Computed values

crystal & symmetry & system & functional & remark & electron affinity (EA) [eV] & observed \\
\hline
(010)-oriented orthorhombic HfSn2SiO8 surface & Immm & d_slab = 9.8 Å & DFT (r2SCAN) & - & 5.2 & - \\
(100)-oriented monoclinic K2HOBr surface & P21/m & d_slab = 12.6 Å & SG4 & - & 0.9 & - \\
Na4InBr5 & - & (100) surface slab, roughly 14 Å in thickness, a {310} face of the cubic parent, outermost sodium substituted with potassium & optB88-vdW & - & 1.7 & - \\
(010)-oriented orthorhombic Pb2CdSSe2 surface & Imm2 & d_slab = 8.9 Å & DFT (r2SCAN) & - & 3.4 & - \\
K2PdS2 & Immm & (100) surface, 7.2 Å film & HISS & - & 1.9 & - \\
Na3Ca2TaO6 & Fddd & (001) surface, 4.9 Å film & hybrid DFT (HSE06) & - & 1.0 & - \\
(100)-oriented tetragonal Rb2NiCl5 surface & I4mm & d_slab = 17.6 Å & r²SCAN+rVV10 & - & 6.1 & - \\
(010)-oriented orthorhombic Cd3Hg2S4Te surface & Imm2 & d_slab = 8.5 Å & HISS & - & 4.1 & - \\
Sc2Se3 & - & substitutional Y on the Sc site (Y_Sc) in a sheet, 1/14 substitution & DFT (r2SCAN) & - & 4.8 & - \\
(001)-oriented monoclinic SiGe surface & C2/m & H-capped slab of thickness 6.7 Å & HSE06@PBE & doubtful: the cell's symmetry or starting geometry may have kept it from a lower structure & 3.1 & - \\
Pb5Sn2S7 & P-1 & (001) surface, 9.2 Å film & DFT (r2SCAN) & - & 3.9 & - \\
(010)-oriented anticotunnite Li2S surface & - & d_slab = 3.8 Å & DFT (r2SCAN) & - & 1.4 & - \\
(100)-oriented perovskite SrHfS3 surface & Pnma & d_slab = 7.0 Å & DFT (r2SCAN) & - & 3.8 & - \\
(100)-oriented tetragonal FrAuI2Cl surface & I4/mmm & d_slab = 4.1 Å & DFT (r2SCAN) & - & 4.9 & - \\
(11-20)-oriented rhombohedral CdHgO2 surface & R-3m & d_slab = 3.5 Å & TPSS & - & 4.1 & - \\
(010)-oriented monoclinic GeSi5 surface & P2/c & H-capped slab of thickness 10.9 Å & r²SCAN+rVV10 & doubtful: the cell's symmetry or starting geometry may have kept it from a lower structure & 3.7 & - \\
(010)-oriented monoclinic In2Ga2P3As surface & Cm & d_slab = 8.1 Å & DFT-PBEsol & - & 3.8 & - \\
MgZrN2 & - & (001) film, about 11 Å thick ({11-20} on the underlying hexagonal axes), with Cd for the outermost Mg & hybrid DFT (HSE06) & - & 2.1 & - \\
(010)-oriented monoclinic SrSnS2 surface & Cm & d_slab = 5.9 Å & DFT (LDA) & - & 2.5 & - \\
(11-20)-oriented rhombohedral CdZn4Se2Te3 surface & R3m & d_slab = 6.3 Å & HISS & - & 3.3 & - \\
BaGaTaO5 & C2/c & (110) surface, 10.7 Å film & HSE12 & - & 0.9 & - \\
(001)-oriented orthorhombic Rb2CdO2 surface & Pbcn & d_slab = 6.3 Å & DFT (r2SCAN) & - & 0.9 & - \\
(100)-oriented monoclinic TiGeO4 surface & C2/m & d_slab = 9.3 Å & r²SCAN+D3(BJ) & - & 4.0 & - \\
Sn4GeTe5 & I4 & (100) surface, 14.7 Å film & DFT (LDA) & - & 4.1 & - \\
(010)-oriented monoclinic In4GaAs4Sb surface & Cm & d_slab = 4.3 Å & DFT-PBEsol & - & 3.6 & - \\
(100)-oriented alpha-V2O5 surface & Pmmn & d_slab = 5.3 Å & DFT (LDA) & - & 6.1 & V2O5 (Pmmn): electron affinity 6.46 eV \\
Rb2NaNiF6 & Fm-3m & (110) surface, 5.9 Å film & DFT (r2SCAN) & - & 5.1 & - \\
Ga3TeSeS & - & Al substituting for Ga (next to 1 Ga, 1 S and 2 Te) in a sheet, 8.33% Al & DFT-PBEsol & doubtful & 3.8 & - \\
(100)-oriented tetragonal Cd3Zn2SeTe4 surface & I-4m2 & d_slab = 4.4 Å & hybrid DFT (HSE06) & - & 3.3 & - \\
(001)-oriented tetragonal SnGe2 surface & I41/amd & H-capped slab of thickness 9.0 Å & DFT (LDA) & - & 4.3 & - \\
(001)-oriented triclinic Mn2CuAs2O8 surface & P-1 & d_slab = 18.5 Å & hybrid DFT (HSE06) & - & 4.5 & - \\
SrSn2Te3 & P-3m1 & (11-20) surface, 9.0 Å film & DFT-PBEsol & - & 3.2 & - \\